Calculated properties

Calculations on an O atom (in BCl3HHfO2; bonded to H, B and Hf) of the adsorbed product of the step B-O-H* + HfCl4 → B-O-HfCl3* + HCl (earlier: BCl3 binds at O-H and loses Cl as HCl, then H2O replaces the grafted group's Cl with OH, releasing HCl (twice)) on α-cristobalite SiO2(101) with 4.9 single silanols per nm² (coverage 0.61 per nm²) with r2SCAN ΔSCF on r2SCAN+rVV10 geometries (remark: its lab check passed, but had no case like this; the product may have lower forms) yield a core-level O 1s binding energy (from the vacuum level of the adsorbate-free surface, calibrated to one measured line) of 539.48 eV, a core-level O 1s binding-energy shift (relative to the substrate's own line) of 1.51 eV, an initial-state part of the O 1s shift (relative to the substrate's own line) of 1.12 eV and a final-state (screening) part of the O 1s shift (relative to the substrate's own line) of 0.39 eV.

With r2SCAN ΔSCF on r2SCAN+rVV10 geometries, we obtain for a surface O atom (bonded to H and Ga, and to Ti of the adsorbate; 0.9 Å below the adsorbate-free surface's top heavy atom) beside intact adsorbed Ti(NMe2)4 on amorphous InGaZnO4 with 6.9 OH groups/nm² (surface coverage 0.86 nm⁻²) (remark: its lab check passed, but had no case like this; one small patch, and a learned potential made the glass; the surface is metastable, as it has a lower form) a core-level O 1s binding energy (from the vacuum level of the adsorbate-free surface, calibrated to one measured line) of 536.12 eV, a core-level O 1s binding-energy shift (relative to the substrate's own line) of 1.57 eV, an initial-state part of the O 1s shift (relative to the substrate's own line) of 0.54 eV and a final-state (screening) part of the O 1s shift (relative to the substrate's own line) of 1.03 eV.

Calculations on a surface O atom (bonded to H and 2 Al, and to Ga of the adsorbate; donating 2 H bonds to O; level with the adsorbate-free surface's top heavy atom) beside intact adsorbed GaF3 on hydroxylated α-Al2O3(0001) (15.3 bridging OH/nm²) (surface coverage 0.73 nm⁻²) with HSE06 ΔSCF on r2SCAN+rVV10 geometries (remark: its lab check passed, but had no case like this) yield a core-level O 1s binding energy (from the vacuum level of the adsorbate-free surface, calibrated to one measured line) of 536.97 eV and a core-level O 1s binding-energy shift (relative to the substrate's own line) of 2.82 eV.

With r2SCAN ΔSCF on r2SCAN+rVV10 geometries, we obtain for a surface O atom (bonded to 2 Hf, and to Zr of the adsorbate; level with the adsorbate-free surface's top heavy atom) beside intact adsorbed ZrCl4 on bare (-111) surface of monoclinic HfO2 (surface coverage 0.76 nm⁻²) (remark: its lab check passed, but had no case like this; partly dissociated, with a bond stretched by over 18%) a core-level O 1s binding energy (from the vacuum level of the adsorbate-free surface, calibrated to one measured line) of 535.64 eV, a core-level O 1s binding-energy shift (relative to the substrate's own line) of 0.15 eV, an initial-state part of the O 1s shift (relative to the substrate's own line) of 0.18 eV and a final-state (screening) part of the O 1s shift (relative to the substrate's own line) of -0.03 eV.

Calculations on an O atom (bonded to Ru, and to 2 Ru of the surface; one of 2 alike) of intact adsorbed RuO4 on pristine Ru(0001) (surface coverage 0.99 nm⁻²) with RPBE ΔSCF on r2SCAN+rVV10 geometries (remark: its lab check passed, but had no case like this; partly dissociated, with a bond stretched by over 18%; at best metastable, as a reacted form is lower) yield a core-level O 1s binding energy (from the Fermi level, calibrated to one measured line) of 529.75 eV.